compound  space group  system  functional  remark  result
CdSnS2  P63mc  (11-20) surface, 6.0 Å film  HSE  -  calculated electronic band gap 2.5 eV
rock-salt GaN  -  Ca dopant on a Ga site (CaGa), 1 in 16  HSE  doubtful  total spin magnetic moment of the cell 0.500 μB; highest spin magnetic moment among all atomic sites 0.044 μB
TaMo5Pt10  Immm  -  r2SCAN+rVV10+SOC  doubtful: it includes the strain energy of another functional's geometry  formation energy from the elements -0.2 eV per atom
ordered Mg<sub>0.5</sub>Hg<sub>0.5</sub>I(11-20) surface  R-3m  12.3 Å film  AM05  -  ionisation energy 4.3 eV
Ca<sub>2</sub>CoPt<sub>3</sub>Si<sub>4</sub>  P-4m2  neutral Ca self-interstitial (Ca<sub>i</sub>), 30-atom cell  r2SCAN+rVV10  doubtful  total spin magnetic moment of the cell 1.343 μB
Pt2Al3  -  (11-20) film, about 8 Å thick, with Ga for the outermost Al  r²SCAN  -  average DOS within approximately ±0.2 eV of the Fermi level 0.265 states/eV per atom
Y<sub>5</sub>Hf<sub>3</sub>As<sub>8</sub>  R-3m  Sb dopant on an As site (SbAs) (next to 3 Hf and 3 Y), 1 in 16  r²SCAN  -  lattice parameter a 8.002 Å; length of lattice vector c 19.70 Å; ⟨d⟩ from the doped site to its 6 NNs 2.943 Å; ΔV/V (per-atom volumes) 1.364 %
SrO(10-11) surface  P6<sub>3</sub>/mmc  11.9 Å film  r²SCAN  -  E<sub>surf</sub> 1.1 J/m2
MoN  P63/mmc  Pb substituting for Mo (site 2 of 2), 1 in 16  BEEF-vdW  -  average DOS within approximately ±0.4 eV of the Fermi level 0.488 states/eV per atom
ZrCoGe(001) surface  P4/nmm  12.8 Å film  TM  -  work function φ 3.1 eV
La<sub>4</sub>Co<sub>2</sub>Sn<sub>5</sub>  C2/m  -  GGA-PBEsol  -  average DOS within approximately ±0.4 eV of the Fermi level 0.791 states/eV per atom
Nb<sub>2</sub>ZnAl<sub>3</sub>  P6<sub>3</sub>/mmc  Li dopant on a Zn site (LiZn), 1 in 6  MS1  -  average DOS within approximately ±0.4 eV of the Fermi level 0.346 states/eV per atom
BaSbO<sub>2</sub>Cl(100) surface  Cmcm  8.7 Å film  r²SCAN  -  E<sub>surf</sub> 0.8 J/m2
orthorhombic SrCuO<sub>2</sub>  -  Ca dopant on a Sr site (CaSr), 1 in 8  SevenNet-l3i5 (machine-learned potential)  -  substitution energy 0.0 eV
tetragonal MoO<sub>2</sub>(101) surface  -  7.8 Å film  r²SCAN  doubtful  average DOS within approximately ±0.2 eV of the Fermi level 0.283 states/eV per atom; spin polarization ratio near the Fermi energy 52.81 %
Pt5In  P-62m  Co substituting for Pt (next to 3 In and 9 Pt), 20% Co  r²SCAN  -  average DOS within approximately ±0.4 eV of the Fermi level 0.767 states/eV per atom; spin polarization ratio near the Fermi energy -38.43 %; total spin magnetic moment of the cell 2.215 μB; highest spin magnetic moment among all atomic sites 2.110 μB
SrNiIn<sub>4</sub>(110) surface  Cmcm  4.3 Å film  HSE  doubtful: it includes the strain energy of another functional's geometry  E<sub>surf</sub> 0.8 J/m2
CsAuZnTe<sub>2</sub>  C2/m  Hg dopant on a Zn site (HgZn), 1 in 6  HSE  doubtful: it includes the strain energy of another functional's geometry  substitution energy 0.7 eV
La<sub>2</sub>NiSb  Pnma  -  r²SCAN  -  average volume per atom 28 Å3/atom
FeZn2Al6  P-62m  -  MS2  -  average DOS within approximately ±0.4 eV of the Fermi level 0.389 states/eV per atom
Cs2TlSb  Imm2  (100) surface, 9.2 Å film  HLE16  -  electron affinity (EA) 1.2 eV
ordered Cs<sub>0.5</sub>Rb<sub>1.5</sub>K<sub>0.5</sub>Na<sub>0.5</sub>As  P3m1  -  GGA-PBEsol  -  average volume per atom 38 Å3/atom
W<sub>7</sub>Mo<sub>5</sub>(100) surface  C2/m  13.3 Å film  PET-OMat-S (machine-learned potential)  -  E<sub>surf</sub> 3.0 J/m2
Na<sub>4</sub>HgP<sub>2</sub>(11-20) surface  R-3m  12.4 Å film  HSE06@PBE  -  calculated minimum direct band gap 1.320 eV